Simulation summary

harmonic transition-state theory on optB88-vdW//rev-vdW-DF2 gives the elementary step Ru(cyclo[CH2CHCHCHCHCH])(CO)3(ads) → Ru(CO)3(ads) + cyclo[CH2CHCHCHCHCH](ads) on the Ru(0001) surface (remark: the same calculation in rev-vdW-DF2 missed its lab check on barriers; a ligand is bound by another atom than usual; the saddle is mainly another motion than the bond's breaking) a log10 of the reverse rate constant in s⁻¹ at 300 °C, per site at unit coverages of 3.9.
LAK on r2SCAN geometries predicts that an O atom (neighbours Ga at 1.83 Å (which has 3 O), Zn at 1.99 Å (4 O), In at 2.18 Å (6 O); 3.35 Å from the defect) at an O vacancy with one H 3.2 Å away (charge 0; as H on metal; the missing O was bonded to 2 Ga and 1 Zn; the metals nearest to the vacant site are Ga at 1.8 Å, In at 1.9 Å, Zn at 1.9 Å, Ga at 3.2 Å and Ga at 3.3 Å) in amorphous In-Ga-Zn oxide (In:Ga:Zn = 2:1:1) (remark: not checked against measurements; a learned potential made the glass; this form is never the stable one in HSE06) has an oxygen-17 isotropic hyperfine coupling (HFC) of -43.5 MHz, a principal value of A(¹⁷O) with the smallest magnitude of -31.0 MHz, an intermediate-magnitude principal value of the ¹⁷O hyperfine tensor of -31.5 MHz and a principal ¹⁷O hyperfine coupling constant of largest magnitude of -67.9 MHz.
r2SCAN on r2SCAN+rVV10 geometries predicts that a surface Pt atom (bonded to 9 Pt, and to Cl of the adsorbate; level with the adsorbate-free surface's top heavy atom) beside reacted SiHCl3 (split into Cl3Si (on Pt) and H (on Pt)) on bare Pt(111) slab (surface coverage 0.94 nm⁻²) (remark: other products may be lower) has an atoms-in-molecules (AIM) charge on Pt in the ground state of 0.03 e and a q_Bader(Pt) with the core hole (hole charge included) of 0.08 e.
r2SCAN ΔSCF on r2SCAN+rVV10 geometries predicts that a surface Ti atom (bonded to 5 O, and to Cl of the adsorbate; 1.6 Å below the adsorbate-free surface's top heavy atom) beside intact adsorbed MoO2Cl2 on hydroxylated anatase TiO2(001) surface (4.7 terminal OH/nm²) (surface coverage 0.78 nm⁻²) (remark: its lab check passed, but had no case like this; the real surface's full reconstruction is left out; its calibration, in a metal, may not carry over; less sure for a transition metal in a compound) has a BE(Ti 2p3/2) relative to E_vac of the surface prior to adsorption (single-line experimental calibration) of 463.44 eV.
optB88-vdW//rev-vdW-DF2 gives the reaction Si2Cl6* → 2 SiCl3* on Si-terminated IrSi(011) (axes b < a < c) precovered with 19.1 Ir per nm² (in-plane cell area 1.57 nm²) (remark: the same calculation in rev-vdW-DF2 missed its lab check on clean surfaces' barriers; DFT didn't follow the whole path; the saddle is mainly another motion than the bond's breaking) a transition-state energy referenced to the vapor-phase reactant of -0.28 eV.
PBEsol on HSE06 geometries gives a N antisite on the O site paired with an O antisite on the N site in sinoite (N2OSi2) (charge -1, spin 1/2, about C1 symmetry, nucleus: N with 2 Si at 1.61 to 1.62 Å, part of the defect, 4.41 Å from the atom with the most spin) (remark: this charge is never the stable one) an a_iso(¹⁴N) of 0.03 MHz, an axial part b of the ¹⁴N hyperfine interaction (A∥ = a_iso + 2b) of 0.16 MHz, a ¹⁴N nuclear quadrupole coupling constant of 0.82 MHz and a local spin population from Voronoi analysis of 0.003 electrons.
collision-limit rate theory on PW6B95-D3(BJ)//ωB97X-D3(BJ) gives the gas-phase ligand exchange WBr5 + AlCl3 → WBr4Cl + AlBrCl2 (remark: not checked against measurements; no saddle was found, and the real rate may be far lower; strong spin-orbit coupling is left out) an upper bound on log10 k_HPL at 100 °C (k in cm³/molecule/s) of -9.9, an upper bound on log10 k_HPL at 200 °C (k in cm³/molecule/s) of -9.8, an upper bound on log10 k_HPL at 300 °C (k in cm³/molecule/s) of -9.8 and an upper bound on log10 k_HPL at 400 °C (k in cm³/molecule/s) of -9.7.
HSE06 on r2SCAN geometries gives an O atom (bonded to 1 In and 3 Zn; 3.69 Å from the defect) at an O vacancy (charge 0; the missing O was bonded to 2 In and 2 Zn; nearest metals Zn at 1.8 Å, In at 2.2 Å, In at 2.2 Å, Zn at 2.4 Å and Zn at 3.1 Å) in a-In-Zn-O (cation ratio In:Zn = 1:3) (remark: such values missed their lab check; a learned potential made the glass; it may ionize in a larger cell) a ¹⁷O quadrupolar coupling constant C_Q of -2.70 MHz.